Computed values

Formula	Space group	Case	Method	Result	measured
BiNBr3	F222	-	HSE06	calculated least direct gap 3.62 eV	-
orthorhombic AlPtLa	Pbcm	-	r²SCAN	density 9.01 g/cm³; cohesive energy 5.47 eV/atom; states at Fermi level 0.614 per eV per atom	-
CaMg(AsO4)F	C2/c	-	HSE06	calculated least direct gap 6.32 eV	-
trigonal AlBeScC2	P3m1	-	r²SCAN	bulk modulus 184 GPa	-
rhombohedral ThB2C	R-3m	-	r²SCAN	density 8.89 g/cm³; cohesive energy 7.08 eV/atom; states at Fermi level 0.17 per eV per atom	-
(111) L12 Ir3Ta surface	-	-	r²SCAN	work function 5.3 eV	-
orthorhombic LaSi2	Cmmm	-	r²SCAN	density 4.98 g/cm³; energy above competing phases 21 meV/atom; states at Fermi level 0.56 per eV per atom	LaSi2 (tetragonal, I41/amd): density = 5.14 g/cm³ (theoretical density)
tetragonal Ni2Co2P	P4/nmm	double counting: fixed, kelvin: 600	PBEsol+DMFT at 600 K with a fixed double counting, paramagnetic	paramagnet's gap by DMFT 0.0 eV; mass enhancement by DMFT 1.8; electronic heat capacity coefficient γ by DMFT, per formula unit 44.9 mJ/(mol K²); paramagnet's largest lasting local moment along one axis by DMFT 0.5 μB; largest instantaneous local moment along one axis by DMFT 1.50 μB	-
CdHfN2	P3m1	-	r²SCAN	volume 14 Å³/atom	-
monoclinic Fe7Na4O12	C2	-	r2SCAN+U	density 4.52 g/cm³; energy above competing phases 38 meV/atom	-
WC-type ZrS	P-6m2	-	derived from r2SCAN and from the RPA on formation and cohesion (on PBE's orbitals)	correction by the RPA to the formation energy 0.02 eV per atom	-
ReTe2	P-1	-	r2SCAN+rVV10	magnetic moment 0.0 μB/atom	-